With DFT-LDA, we obtain for ScBi2Se2S2Cl (space group Cm) (remark: doubtful: it includes the strain energy of another functional's geometry) a mixing energy relative to ScBi<sub>2</sub>S<sub>4</sub>Cl and ScBi<sub>2</sub>Se<sub>4</sub>Cl in the C2/m structure of 4.935 meV per atom.